DFT results

GaMe3 adsorbed on bare monoclinic ZrO2(-111), molecular adsorbate, areal density 0.75 nm⁻² / r²SCAN+rVV10 / shortest bond from adsorbate C to surface Zr 2.90 Å / shortest bond from adsorbate Ga to surface O 2.01 Å / maximum change in Ga–C bond length upon adsorption 0.045 Å